Calculated properties

| Formula | Symmetry | System | Method | Remark | Result |
|---|---|---|---|---|---|
| [Pt(C2H4NO2)(OH)(H2O)] species in an aqueous medium | - | square planar, singlet, ligand bound by 1 amine N and 1 carboxyl O; ligand, in any protonation state: glycinate | B3LYP-D4/C-PCM with no outer waters | - | Pt–N coordination bond length for the ligand's amine group 2.023 Å; d(Pt–O_carboxyl) 2.054 Å; platinum–hydroxide bond length 2.004 Å; Pt–O distance to the aqua ligand 2.097 Å |
| a-In–Ga–Zn–O with cation ratio In:Ga:Zn = 4:1:1 | - | In atom (bonded to 5 O; to 4 O without the defect; 2.48 Å from the defect) at an O vacancy holding two H (charge +2; as one H on metal and a hydroxyl; the missing O was bonded to 4 In; nearest metals In at 2.1 Å, In at 2.3 Å, In at 2.5 Å, In at 2.6 Å and Ga at 3.3 Å) | DFT (r2SCAN) | not checked against measurements; a learned potential made the glass; without the cell's charged background, about 0.2 eV higher per unit of positive charge; with the core hole its sign may differ | In 1s binding energy shift without final-state effects, relative to the In average in the defect-free film 0.40 eV; initial-state contribution to the In 1s binding energy shift, referenced to the same atom with no defect present 0.31 eV |
| Hf0.5Zr0.5O2 + 3.12 at.% Ga + 3.12 at.% P (cation basis), orthorhombic Pbca, antipolar | - | fully relaxed, single Hf15Zr15GaPO64 SQS | r²SCAN+rVV10 | - | average Bader charge of Ga 2.02 e; average Bader charge of Hf 2.73 e; average Bader charge of Zr 2.69 e; average Bader charge of P 3.83 e; average Bader charge of O -1.36 e |
| 2H-WSe2 | - | H–O complex (H_{i}–O_{Se}), 2H, expt. lattice, q = +1, defect point group C_3v | RPBE | - | oxygen–hydrogen bond distance in the defect center 0.977 Å |
| (01-12) surface of InF3 | - | top In atom (originally bonded to 6 F) carrying 1 CF3COO (the surface has 1 F fewer), lateral cell area of 1.17 nm² | r²SCAN+rVV10 | - | Bader charge of the In atom 2.22 e; total Bader charge of the ligands -0.68 e; outward relaxation of the In atom 0.04 Å; minimum bond length of the In atom to the surface 2.06 Å; number of unbroken bonds between the In atom and the surface 5 |
| a-In–Ga–Zn–O with cation ratio In:Ga:Zn = 3:2:1 | - | O atom (neighbours Ga at 1.81 Å (which has 4 O), Zn at 1.92 Å (4 O), In at 2.07 Å (5 O)), melt-quench model no. 2, without defects, 1 eV smearing, energy calibration from the experimental ZnO peak position | r²SCAN with half a core hole | not checked against measurements; a learned potential made the glass | absolute height of the 1st of 3 peaks in the oxygen K-edge absorption spectrum 0.79 Mb; X-ray absorption cross-section σ at the 2nd of 3 O K-edge peaks 1.27 Mb; oxygen K-edge X-ray absorption cross section at peak 3 of 3 0.52 Mb |
| IrCl(CO)3 adsorbed on O-precovered Ir(111) with 7.8 O atoms per nm² | - | simulation cell of 1.03 nm² in the surface plane | r²SCAN+rVV10//rev-vdW-DF2 | the same calculation in rev-vdW-DF2 missed its lab check on clean surfaces | adsorption energy E_ads (negative = bound) -2.52 eV |
| adsorbate-free CoO(100) | - | ligand transfer O* + SF4 → O-SF3* + F*, which hands F to a top Co atom (originally bonded to 5 O), lateral cell area of 1.42 nm² | rev-vdW-DF2//r²SCAN+rVV10 | not checked against measurements; a higher saddle may lie on the way; includes a rearrangement of the surface | Ea,rev 0.44 eV |
| Si | - | complex of vanadium in an interstitial position and a substitutional Au atom, charge +1, spin 1/2, about C2v symmetry, nucleus: Si with 4 Si at 2.36 to 2.37 Å, 4.73 Å from the atom with the most spin, mean of 2 alike | PBEsol on HSE06 geometries | the ground state is unsure; may be spin-contaminated | net spin within the atom's Voronoi cell -0.021 electrons |
| a-In–Ga–Zn–O with cation ratio In:Ga:Zn = 2:3:1 | - | O atom (bonded to 3 In; 2.73 Å from the defect) at an O vacancy (charge +2; the missing O was bonded to 2 In, 1 Ga and 1 Zn; nearest metals In at 2.3 Å, Zn at 2.3 Å, In at 2.9 Å, Ga at 2.9 Å and Ga at 3.4 Å) | LAK on r²SCAN geometries | such values missed their lab check; a learned potential made the glass | ¹⁷O QCC (C_Q) 4.94 MHz |
| 4H-SiC | P63mc | Al on Si's site next to Ge on Si's site, 4H polytype, charge 0, spin 1/2, on the hexagonal site of Si and the hexagonal site of Si, about C1 symmetry, nucleus: Si with 4 C at 1.88 to 1.89 Å, 7.88 Å from the atom with the most spin | DD-PBE0 on HSE06 geometries | probably depends on the cell's size | net spin within the atom's Voronoi cell 0.006 electrons |
| Aurivillius-phase SrBi2Ta2O9 | Cmc21 | Ru on Bi's site, with the pure elements as reservoirs | r²SCAN with HSE06 band edges | not checked against measurements | energy of defect formation with the Fermi level at the gap centre 2.21 eV; defect charge state q (EF at midgap) 2 e |
| gas-phase dissociative electron attachment e⁻ + PGMEA → CH3OCH2CH(O)CH3⁻ + CH3CO | - | parent molecule: 1-methoxy-2-propyl acetate | CCSD(T)//ωB97X-D3(BJ) | not checked against measurements | thermochemical threshold Eth(0 K) 2.27 eV |
| (110) surface of ZnF2 | - | ligand transfer F* + Zn(CH3)2 → CH3* + ZnF(CH3), which hands CH3 to a top Zn atom (originally bonded to 5 F), lateral cell area of 1.65 nm² | rev-vdW-DF2//r²SCAN+rVV10 | r2SCAN+rVV10 missed its lab check on barriers | barrier height measured from the adsorbed state 0.17 eV; transition-state energy vs. reactants at infinite separation -0.44 eV; Ea,rev (from the adsorbed products) 0.08 eV; effective activation energy Ea,eff (largest uphill climb from any state to a later one, desorption included) 1.54 eV |
| HfO2 (amorphous, 6.7 surface F per nm²) | - | C atom (bonded to 3 H and C; 0.5 Å above the adsorbate-free surface's top heavy atom) of intact adsorbed AlEt3, adsorbate coverage of 0.84 per nm² | r²SCAN on r²SCAN+rVV10 geometries | one small patch, and a learned potential made the glass; the surface is metastable, as it has a lower form | ground-state Bader charge of C 0.05 e; C Bader charge (core-hole state, incl. hole charge) -1.07 e; adsorbate Bader electron gain in the core-hole state (overstates charge transfer) 0.10 |
| SiBr2I2 adsorbed on Mo/Si-terminated tetragonal MoSi2(110) | - | - | RPBE//rev-vdW-DF2 | the same calculation in rev-vdW-DF2 missed its lab check on binding energies | free energy of adsorption with harmonic vibrational contributions at 200 °C and 10 Pa 0.05 eV; free energy of adsorption with harmonic vibrational contributions at 300 °C and 10 Pa 0.32 eV; free energy of adsorption with harmonic vibrational contributions at 400 °C and 10 Pa 0.59 eV |
| Zn vacancy with added H near the interface of amorphous Al2O3 on ZnO(11-20) | - | 2.3 Å from interface 1 on the ZnO side | DFT (r2SCAN) | one site in one model; this method missed its lab check | equilibrium O-H bond length, charge state -1 0.983 Å; harmonic O-H stretch wavenumber, charge state -1 3467 cm-1; O-H stretching-mode wavenumber including anharmonicity, charge state -1 3252 cm-1; harmonic ω(O-D) at charge state -1 2524 cm-1; anharmonic stretch wavenumber of the O-D bond, charge -1 2410 cm-1 |
| cubic Y2O3 | - | Al–Al complex (Al_{Y}–Al_{Y}), charge -1, spin 1/2, on the Y site with 6 O at a mean 2.28 Å and the Y site with 6 O at a mean 2.28 Å, about C1 symmetry, nucleus: Y with 6 O at 2.23 to 2.39 Å, 3.76 Å from the atom with the most spin | PBEsol on HSE06 geometries | hardly checked against measurements for such a metal; the orbital term is left out, and may be large; the isotropic part lacks core polarization | ⁸⁹Y Fermi contact coupling a_iso -41.6 MHz; ⁸⁹Y dipolar hyperfine coupling constant T (A∥ = A_iso + 2T) -3.64 MHz |
| indium phosphide (InP) | - | vacancy–S complex (V_{P}–S_{P}), charge +1, spin 1/2, about C1 symmetry, nucleus: P with 4 In at 2.54 to 2.56 Å, 2.56 Å from the atom with the most spin | DD-PBE0 on HSE06 geometries | this charge is never the stable one | net spin within the atom's Voronoi cell 0.076 electrons |
| amorphous Ga-Zn oxide (Ga:Zn = 1:1) | - | Zn atom (bonded to 4 O; to 5 O without the defect; 1.90 Å from the defect) at an O vacancy (charge 0; the missing O was bonded to 1 Ga and 2 Zn; nearest metals Zn at 1.4 Å, Ga at 1.7 Å, Zn at 1.9 Å, Ga at 3.1 Å and Ga at 3.4 Å) | HSE06 on r²SCAN geometries | such values missed their lab check; a learned potential made the glass | ⁶⁷Zn quadrupolar coupling constant C_Q -11.0 MHz |
| O_i point defect near the interface of a-HfO2 on a-InGa3Zn2O8 | - | z = 3.4 Å into a-HfO2 (z = 0 at interface 2), bonding neighbors: q = +2, 2 Hf + 1 O, and q = -2, 3 Hf | hybrid DFT (HSE06) | one site in one model | net spin moment of the cell at charge 0 0.00 Bohr magnetons; shortest bond distance from the O atom, to a neighboring O, charge state 0 1.458 Å; Q(O) from IAO analysis, charge state 0 -0.42 e |
| zircon-type ZrSiO4 | - | Y–La complex (Y_{Zr}–La_{Zr}), charge 0, spin 1, about C1 symmetry, nucleus: La with 8 O at 2.30 to 2.48 Å, part of the defect, 4.85 Å from the atom with the most spin | r²SCAN on HSE06 geometries | the defect's images may have set the spin's place | net spin within the atom's Voronoi cell 0.019 electrons |
| oxygen vacancy with incorporated sulfur near the interface between amorphous HfO2 and the amorphous In2O3 beneath it | - | distance from interface 1 into the amorphous In2O3: 2.4 Å | HISS | one site in one model; one charge is only metastable; includes a wider rearrangement of the stack; the same calculation in HSE06 missed its lab check | ε(+4/+3) − E_VBM, a-In2O3 3.96 eV |
| Ru substituting for Co at the coincidence interface of Si-terminated CoSi2(111) with Si-terminated 3C-SiC(111) | - | one solute atom per 1.10 nm², matched at 9:13 surface cells, rotated by 13.9°, SiC strained by 1.5% and 1.5% | DFT-PBEsol | the same calculation in r2SCAN missed its lab check; an idealized interface, with no sites tried inside the SiC | Rice-Wang ΔW_sep per solute, solute retained on the cleaved CoSi2 surface (< 0 embrittling) 0.22 eV |
| Mo | Im-3m | free-standing 1.18 nm thick (111) film, 13 atomic layers, with 5.8 F atoms/nm² adsorbed in an ordered layer on the top face | PBEsol on rescaled r²SCAN geometries | not checked against measurements | energy of adsorption per fluorine atom from 1/2 F2, negative when bound, neglecting zero-point vibrations -4.19 eV |
| Si0.5Ge0.5(100) p(2×2) buckled-dimer surface with 9.8 F atoms nm⁻² adsorbed on the initially clean surface | - | removal of one surface atom as SiF4(g), lateral cell area of 1.23 nm² | RPBE//r²SCAN+rVV10 | not checked against measurements; a rebuilt layer, which a real surface needn't reach; an upper bound; one random arrangement of the alloy | energy of removal at the most favourable site found, using surface ligands where any are needed 1.08 eV |
| aqueous reaction between the OH⁻ anion and Si(SiH3)3-H (a cluster analogue of silicon) that breaks the Si–H bond | - | associative pathway, 4 additional explicit waters, etchant concentration 1 mol/L | r²SCAN-D4/SMD//B3LYP-D4 | this method missed its lab check | Gibbs free energy of activation ΔG‡ at 25 °C for the greatest climb from the reactants or any previously reached minimum 65.1 kJ mol⁻¹; base-10 logarithm of the per-bond Eyring rate in s⁻¹ at 25 °C and an etchant concentration of 1 mol L⁻¹ 1.4 |
| cadmium telluride (CdTe) | - | substitutional As on the Cd site (As_{Cd}) | r²SCAN+rVV10 | - | Bader charge of the As atom in charge state +1 0.29 e |
| amorphous In-Ga-Zn oxide (In:Ga:Zn = 2:1:1) | - | Ga atom (bonded to 4 O and 1 H; to 5 O without the defect; 1.77 Å from the defect) at an O vacancy holding one H (charge +1; as H on metal; the missing O was bonded to 1 In, 2 Ga and 1 Zn; nearest metals Ga at 1.8 Å, Zn at 1.8 Å, In at 2.2 Å, Ga at 2.9 Å and In at 3.7 Å) | DFT (r2SCAN) | such values missed their lab check; a learned potential made the glass | ⁷¹Ga NMR quadrupolar coupling parameter C_Q 32.6 MHz; asymmetry parameter η of the electric field gradient tensor 0.35 |
| oxidation of the Si-Si bond of cluster-model silicon, SiH3-SiH3, by the HO2⁻ ion in water | - | 4 additional explicit water molecules, 1 M etchant, stepwise oxidation | B3LYP-D4/C-PCM | this method missed its lab check | Gibbs free energy at 25 °C of the upper point relative to the lower point (points taken from the ωB97M-V barrier) 60.3 kJ mol⁻¹ |
| bare TiO2 anatase (101) surface | - | C atom (in C3H7O; bonded to H, O and 2 C) of the adsorbed product of the step Ti(OiPr)4 → Ti(OiPr)3* + OiPr*, adsorbate coverage of 0.86 per nm² | r²SCAN ΔSCF on r²SCAN+rVV10 geometries | its lab check passed, but had no case like this; the product may have lower forms | BE(C 1s) relative to E_vac of the surface prior to adsorption (single-line experimental calibration) 291.66 eV |
| the gas-phase ligand exchange Ti(N(CH3)2)3Cp + SiH2Cl2 → Ti(N(CH3)2)2CpCl + SiH2ClN(CH3)2 | - | - | transition-state theory with Eckart tunneling on PW6B95-D3(BJ)//ωB97X-D3(BJ) | not checked against measurements | log₁₀ of the rate coefficient in cm³ molecule⁻¹ s⁻¹ at 100 °C in the high-pressure limit -20.0; log₁₀ of the rate coefficient in cm³ molecule⁻¹ s⁻¹ at 200 °C in the high-pressure limit -19.5; log₁₀ of the rate coefficient in cm³ molecule⁻¹ s⁻¹ at 300 °C in the high-pressure limit -19.2; log₁₀ of the rate coefficient in cm³ molecule⁻¹ s⁻¹ at 400 °C in the high-pressure limit -18.9 |